Calculated properties

## diamond-cubic germanium (Fd-3m, no. 227), H_i–C_Ge pair, total spin moment of 1 μB in the 0 charge state and 0 μB in the -1 charge state, with a metastable structure in the 0 charge state
HISS + one-dimensional multiphonon theory with HSE06 coupling results
remark: it has rearranged away from the named sites; from an extrapolated curve; near or past the s-wave limit, so it only shows fast capture; such values missed their lab check badly, and real capture can be far faster
direct multiphonon hole capture cross-section at 300 K, charge state -1: 5.8e-13 cm²

## monoclinic gallium sesquioxide, point defect C_O, O site with Ga coordination number 3 and average bond distance 1.87 Å, supercell moment 0 μB for charge +2, 1 μB for charge +1, metastable atomic arrangement for charge +2
r²SCAN + one-dimensional multiphonon theory with HSE06 coupling results
remark: one charge is never the lowest (negative U); a lower electronic state was found; the host also self-traps holes; the repulsion is overstated; such values missed their lab check badly, and real capture can be far faster
direct multiphonon hole capture cross-section at 300 K, charge state +1: 6.1e-22 cm²

## zincblende gallium monoarsenide (F-43m, no. 216), vanadium substitutional on Ga, net spin moment: 2 μB for charge 0, 3 μB for charge -1
DD-r²SCAN + one-dimensional multiphonon theory with HSE06 coupling results
remark: such values missed their lab check badly, and real capture can be far faster
direct MPE electron capture cross section at 300 K (initial charge 0): 1e-15 cm²

## monoclinic hafnium(IV) oxide (P2_1/c, no. 14), point defect As_Hf, net spin moment: 1 μB for charge -2, 0 μB for charge -3
r²SCAN + one-dimensional multiphonon theory with HSE06 coupling results
remark: one charge is never the lowest (negative U); the same atoms are lower as another defect; such values missed their lab check badly, and real capture can be far faster
direct MPE electron capture cross section at 300 K (initial charge -2): 1.3e-20 cm²

## zinc-blende SiGe (F-43m), vacancy of Si, an ordered alloy, net spin 2 μB at charge 0 and 3 μB at charge -1, in a metastable form at charge 0
HSE06 + one-dimensional multiphonon theory results
remark: the spin is unsure; other routes probably dominate; such values missed their lab check badly, and real capture can be far faster
direct MPE electron capture cross section at 300 K (initial charge 0): 8.1e-23 cm²
direct MPE electron capture cross section at 450 K (initial charge 0): 1.7e-20 cm²
nonradiative electron capture coefficient at 300 K, direct multiphonon emission, for a center initially in charge state 0: 1.7e-15 cm³/s
thermal activation energy of σ_n near 300 K, electron capture at q = 0: 0.39 eV

## wurtzite gallium mononitride (P6_3mc, no. 186), V_Ga–Sc_Ga pair, net spin moment: 1 μB for charge -2, 0 μB for charge -3
DD-r²SCAN + one-dimensional multiphonon theory with HSE06 coupling results
remark: from an extrapolated curve; other routes probably dominate; such values missed their lab check badly, and real capture can be far faster
direct multiphonon hole capture cross-section at 300 K, charge state -3: 2.9e-24 cm²

## InGaZnO4 (P2/m), Sn on Ga's site next to a vacancy of O, with its cations ordered, on the O site with 1 Ga + 3 In neighbours at a mean 2.15 Å, net spin 0 μB at charge +3 and 1 μB at charge +2, in a metastable form at charge +2
HSE06 + one-dimensional multiphonon theory results
remark: one charge is never the lowest (negative U); the pair isn't bound at some charges; one vibration describes it poorly; from an extrapolated curve; near or past the s-wave limit, so it only shows fast capture; such values missed their lab check badly, and real capture can be far faster
direct MPE electron capture cross section at 300 K (initial charge +3): 1.7e-11 cm²
direct MPE electron capture cross section at 150 K (initial charge +3): 3.2e-11 cm²
direct MPE electron capture cross section at 450 K (initial charge +3): 1.1e-11 cm²
nonradiative electron capture coefficient at 300 K, direct multiphonon emission, for a center initially in charge state +3: 0.00040 cm³/s
thermal activation energy of σ_n near 300 K, electron capture at q = +3: -0.02 eV

## Si2N2O (Cmc21), Sn on Si's site, net spin 0 μB at charge 0 and 1 μB at charge -1
DD-r²SCAN + one-dimensional multiphonon theory with HSE06 coupling results
remark: one charge is never the lowest (negative U); one vibration describes it poorly; near or past the s-wave limit, so it only shows fast capture; such values missed their lab check badly, and real capture can be far faster
direct MPE electron capture cross section at 300 K (initial charge 0): 9.4e-14 cm²

## wurtzite aluminium nitride, point defect Sn_Al, net spin moment: 0 μB for charge +1, 1 μB for charge 0
DD-r²SCAN + one-dimensional multiphonon theory with HSE06 coupling results
remark: one charge is never the lowest (negative U); from an extrapolated curve; near or past the s-wave limit, so it only shows fast capture; such values missed their lab check badly, and real capture can be far faster
direct MPE electron capture cross section at 300 K (initial charge +1): 8.7e-13 cm²

## alpha-Al2O3 (R-3c), interstitial Co, net spin 1 μB at charge 0 and 0 μB at charge -1
HSE06 + one-dimensional multiphonon theory results
remark: one charge is never the lowest (negative U); a lower electronic state was found; one vibration describes it poorly; depends on where the coupling is taken; such values missed their lab check badly, and real capture can be far faster
direct MPE electron capture cross section at 300 K (initial charge 0): 4.4e-21 cm²
direct MPE electron capture cross section at 450 K (initial charge 0): 3.5e-19 cm²
nonradiative electron capture coefficient at 300 K, direct multiphonon emission, for a center initially in charge state 0: 8.3e-14 cm³/s
thermal activation energy of σ_n near 300 K, electron capture at q = 0: 0.33 eV

## β-Si3N4 (P63/m), Ge on N's site, on the N site with 3 Si neighbours at a mean 1.74 Å, net spin 1 μB at charge -2 and 0 μB at charge -3
r²SCAN + one-dimensional multiphonon theory with HSE06 coupling results
remark: it has rearranged away from the named sites; one charge is never the lowest (negative U); from an extrapolated curve; other routes probably dominate; such values missed their lab check badly, and real capture can be far faster
direct multiphonon hole capture cross-section at 300 K, charge state -3: 2.5e-23 cm²

## diamond cubic elemental silicon, point defect Nb_i, net spin moment: 2 μB for charge +1, 1 μB for charge 0
HSE06 + one-dimensional multiphonon theory results
remark: the carrier changes its orbital on the way; from an extrapolated curve; other routes probably dominate; such values missed their lab check badly, and real capture can be far faster
direct MPE electron capture cross section at 300 K (initial charge +1): 9.4e-21 cm²
direct MPE electron capture cross section at 150 K (initial charge +1): 2e-22 cm²
direct MPE electron capture cross section at 450 K (initial charge +1): 1.7e-19 cm²
nonradiative electron capture coefficient at 300 K, direct multiphonon emission, for a center initially in charge state +1: 2e-13 cm³/s
thermal activation energy of σ_n near 300 K, electron capture at q = +1: 0.18 eV
direct multiphonon hole capture cross-section at 300 K, charge state 0: 1.9e-23 cm²

## 4H-carborundum, V_C–V_C pair, C(h) and C(k) sites, total magnetization 0 μ_B (q = +2) and 1 μ_B (q = +1)
HSE06 + one-dimensional multiphonon theory results
remark: from an extrapolated curve; other routes probably dominate; such values missed their lab check badly, and real capture can be far faster
direct MPE electron capture cross section at 300 K (initial charge +2): 1.1e-20 cm²
direct MPE electron capture cross section at 150 K (initial charge +2): 4.9e-21 cm²
direct MPE electron capture cross section at 450 K (initial charge +2): 4e-20 cm²
nonradiative electron capture coefficient at 300 K, direct multiphonon emission, for a center initially in charge state +2: 2.1e-13 cm³/s
thermal activation energy of σ_n near 300 K, electron capture at q = +2: 0.06 eV

## periclase (magnesium monoxide), point defect P_O, net spin moment: 0 μB for charge +3, 1 μB for charge +2
DD-r²SCAN + one-dimensional multiphonon theory with HSE06 coupling results
remark: it has rearranged away from the named sites; a lower electronic state was found; one charge is never the lowest (negative U); the carrier changes its orbital on the way; one vibration describes it poorly; from an extrapolated curve; other routes probably dominate; such values missed their lab check badly, and real capture can be far faster
direct MPE electron capture cross section at 300 K (initial charge +3): 2.3e-20 cm²

## α-quartz silicon(IV) oxide (P3_221, no. 154), point defect Ir_Si, total spin moment of 0 μB in the +1 charge state and 1 μB in the 0 charge state, with a metastable structure in the 0 charge state
HISS + one-dimensional multiphonon theory with HSE06 coupling results
remark: such values missed their lab check badly, and real capture can be far faster
direct multiphonon hole capture cross-section at 300 K, charge state 0: 3.6e-20 cm²

## baddeleyite (zirconium(IV) oxide), point defect Te_O, O site type: 4 × Zr at mean 2.21 Å, spin polarization 0 μB at q = +4 and 1 μB at q = +3
r²SCAN + one-dimensional multiphonon theory with HSE06 coupling results
remark: it has rearranged away from the named sites; one charge is never the lowest (negative U); the host also self-traps holes; the repulsion is overstated; such values missed their lab check badly, and real capture can be far faster
direct multiphonon hole capture cross-section at 300 K, charge state +3: 1.2e-23 cm²

## wurtzite zinc monoxide, point defect Li_Zn, net spin moment: 1 μB for charge 0, 0 μB for charge -1
HISS + one-dimensional multiphonon theory with HSE06 coupling results
remark: this level is far from its measurements; from an extrapolated curve; near or past the s-wave limit, so it only shows fast capture; such values missed their lab check badly, and real capture can be far faster
direct multiphonon hole capture cross-section at 300 K, charge state -1: 6e-13 cm²

## A-type lanthanum sesquioxide, point defect V_La, total spin moment of 0 μB in the -1 charge state and 1 μB in the -2 charge state, with a metastable structure in the -2 charge state
r²SCAN + one-dimensional multiphonon theory with HSE06 coupling results
remark: one charge is never the lowest (negative U); the carrier changes its orbital on the way; one vibration describes it poorly; the host also self-traps holes; from an extrapolated curve; other routes probably dominate; near or past the s-wave limit, so it only shows fast capture; such values missed their lab check badly, and real capture can be far faster
direct multiphonon hole capture cross-section at 300 K, charge state -2: 1.9e-16 cm²

## zinc-blende InP (F-43m), Li on In's site, net spin 1 μB at charge -1 and 0 μB at charge -2
HISS + one-dimensional multiphonon theory with HSE06 coupling results
remark: from an extrapolated curve; near or past the s-wave limit, so it only shows fast capture; such values missed their lab check badly, and real capture can be far faster
direct multiphonon hole capture cross-section at 300 K, charge state -2: 2.3e-12 cm²

## monoclinic hafnium zirconate (Pc, no. 7), point defect V_O, O site, 2 Hf + 2 Zr neighbours at a mean 2.19 Å, net moment 1 μB at charge +1 and 0 μB at charge 0, metastable form at charge +1
DD-r²SCAN + one-dimensional multiphonon theory with HSE06 coupling results
remark: other routes probably dominate; such values missed their lab check badly, and real capture can be far faster
direct MPE electron capture cross section at 300 K (initial charge +1): 1.2e-17 cm²

## zinc blende GaP, Tc replacing Ga, spin-polarized, total moment 0 μB at charge state 0 and 1 μB at charge state -1
DD-r²SCAN + one-dimensional multiphonon theory with HSE06 coupling results
remark: from an extrapolated curve; other routes probably dominate; such values missed their lab check badly, and real capture can be far faster
direct MPE electron capture cross section at 300 K (initial charge 0): 2.9e-18 cm²